Simulation summary

C4H4I2CdN2 (C2/c) / r2SCAN+D3(BJ) / bulk modulus: 15 GPa
BiCu2LaO4 (P-3m1) / GGA-PBEsol / bulk modulus: 109 GPa
Sc2SeTe2 (Immm) / GGA-PBEsol / bulk modulus: 44 GPa
Mn8O (Fm-3m) / GGA-PBEsol (remark: doubtful) / bulk modulus: 230 GPa
BPt6Y2 (Fm-3m), on the lattice of Sc2Pt6B / PET-MAD-S 1.6 (machine-learned potential) / bulk modulus: 236 GPa
FLiPbSe (P4/nmm) / WC / bulk modulus: 54 GPa
IrGa2 (C2/m) / MACE-MPA-0 (machine-learned potential) / bulk modulus: 123 GPa
Cs4MgCdSn2 (Cm) / PET-OMAD-S (machine-learned potential) / bulk modulus: 11 GPa
S3SnSr (Pm-3m), at 12 GPa / vdW-DF-cx / bulk modulus: 109 GPa
AlCoMnRh (P-42m) / GGA-PBEsol / bulk modulus: 209 GPa
Te2BiAsCl2 (Cm) / r2SCAN+D3(BJ) / bulk modulus: 23 GPa
Ag2Al2Cu (C2/m) / PET-OMat-S (machine-learned potential) / bulk modulus: 96 GPa
FScSe (P6_3mc) / GGA-PBEsol / bulk modulus: 84 GPa
chalcopyrite BeCN2 (I-42d) / GGA-PBEsol / bulk modulus: 330 GPa
Cu2Sn4VZr (P4mm), on the lattice of ZrVCu2Ge4 / GGA-PBEsol / bulk modulus: 268 GPa
AgIn3Nd (I4mm) / PET-OMat-S (machine-learned potential) / bulk modulus: 60 GPa